compound	space group	case	method	result
Te2Se	R3m	+1.2% (0001) biaxial strain	PET-OMAD-S+D3(BJ) (machine-learned potential)	energy relative to the unstrained cell 0.981 meV/atom; mean in-plane stress, positive in tension 0.474 GPa
bromellite (BeO)	-	-1% (10-10) biaxial strain	WC	energy relative to the unstrained cell 2.424 meV/atom; mean in-plane stress, positive in tension -5.026 GPa
rhombohedral Sb2Te3	-	under +3.6% shear between [1-100] and [11-20]	rVV10	energy relative to the unstrained cell 3.561 meV/atom; shear stress 0.929 GPa
MgCd3O4	P-43m	+0.75% axial strain in the [110] direction	MACE-MPA-0+D3(BJ) (machine-learned potential)	energy relative to the unstrained cell 0.161 meV/atom; uniaxial stress, positive in tension 0.447 GPa
BaTe	Pm-3m	-1.5% biaxial strain in the (001) plane	PET-OMAD-S (machine-learned potential)	energy relative to the unstrained cell 4.529 meV/atom; mean in-plane stress, positive in tension -1.349 GPa
CdZnTe2	Pmm2	-2% (001) biaxial strain	PET-OMat-S (machine-learned potential)	energy relative to the unstrained cell 3.927 meV/atom; mean in-plane stress, positive in tension -0.974 GPa
Ga2Al3As5	Cm	-0.8% axial strain in the [100] direction	r²SCAN	energy relative to the unstrained cell 0.620 meV/atom; uniaxial stress, positive in tension -1.089 GPa
coloradoite (HgTe)	-	-4.5% biaxial (001) strain at constant perpendicular cell length	r2SCAN+SOC	energy relative to the unstrained cell 43.59 meV/atom; mean in-plane stress, positive in tension -4.866 GPa
RuO2	P42/mnm	+2.25% shear strain between [100] and [001]	PET-OMat-S (machine-learned potential)	energy relative to the unstrained cell 1.944 meV/atom; shear stress 2.596 GPa
Ca2Au2AsP	P3m1	under +3.6% shear between [0001] and [11-20]	PBEsol	energy relative to the unstrained cell 2.389 meV/atom; shear stress 1.012 GPa
TiSiC2	P-4m2	+2.4% uniaxial strain along [100]	SCAN+rVV10	energy relative to the unstrained cell 6.019 meV/atom; uniaxial stress, positive in tension 6.978 GPa
K2Li2PtO4	C2/m	+1% [001] uniaxial strain, lateral dimensions fixed	PBEsol	energy relative to the unstrained cell 0.440 meV/atom; uniaxial stress, positive in tension 1.171 GPa
BaYSe2F	P4/mmm	-1% (001) biaxial strain	r²SCAN	energy relative to the unstrained cell 2.632 meV/atom; mean in-plane stress, positive in tension -1.591 GPa
NbP2	C2/m	+1% (001) biaxial strain	HSEsol	energy relative to the unstrained cell 3.722 meV/atom; mean in-plane stress, positive in tension 3.873 GPa
stannite CuMn2InSe4	-	-0.75% (001) biaxial strain	SevenNet-0 (machine-learned potential)	energy relative to the unstrained cell 0.328 meV/atom; mean in-plane stress, positive in tension -0.274 GPa
Rb2InBiI6	R-3	-3.6% biaxial (11-20) strain at constant perpendicular cell length	PBEsol	energy relative to the unstrained cell 8.409 meV/atom; mean in-plane stress, positive in tension -0.969 GPa
WSTe	R3m	-0.5% (0001) biaxial strain	PET-MAD-S 1.6+D3(BJ) (machine-learned potential)	energy relative to the unstrained cell 0.668 meV/atom; mean in-plane stress, positive in tension -1.032 GPa
r-BN	R3m	+3% [11-20] uniaxial strain, lateral dimensions fixed	rev-vdW-DF2	energy relative to the unstrained cell 20.73 meV/atom; uniaxial stress, positive in tension 24.66 GPa
In2GaN3	P-3m1	+1.5% axial strain in the [0001] direction	LDA	energy relative to the unstrained cell 2.649 meV/atom; uniaxial stress, positive in tension 5.520 GPa
Rb2AsOF5	I4mm	+0.5% (110) biaxial strain	vdW-DF2	energy relative to the unstrained cell -0.041 meV/atom; mean in-plane stress, positive in tension 0.138 GPa
Mg4Cd2TeSe5	P1	+1% axial strain in the [001] direction	MACE-MPA-0 (machine-learned potential)	energy relative to the unstrained cell 0.400 meV/atom; uniaxial stress, positive in tension 0.443 GPa
SiGe	P-3m1	-1.5% (0001) biaxial strain	PET-OMat-S (machine-learned potential)	energy relative to the unstrained cell 5.779 meV/atom; mean in-plane stress, positive in tension -2.862 GPa
MgTe	F-43m	-2.4% uniaxial strain along [001]	r²SCAN	energy relative to the unstrained cell 1.246 meV/atom; uniaxial stress, positive in tension -0.500 GPa
CsRb2InBr4	P2/m	+3.6% [010] uniaxial strain, lateral dimensions fixed	r²SCAN	energy relative to the unstrained cell 3.565 meV/atom; uniaxial stress, positive in tension 0.728 GPa